At the r²SCAN and r²SCAN+rVV10 level, In₂S₃ [Cmc2₁] shows a refractive indices for light polarised (along a) of 2.550, a refractive indices for light polarised (along b) of 2.318 and a refractive indices for light polarised (along c) of 2.615. Experimentally, In2S3 (γ, P-3m1) has a refractive index of 3.06 (300 K, As-doped) and a refractive index of 2.84 (300 K, Sb-doped).
According to r²SCAN, PS₃F [Pc] has a refractive indices for light polarised (at θ = 31° from z and φ = 0° from x) of 1.884, a refractive indices for light polarised (along b) of 1.990 and a refractive indices for light polarised (at θ = 59° from z and φ = 180° from x) of 2.066.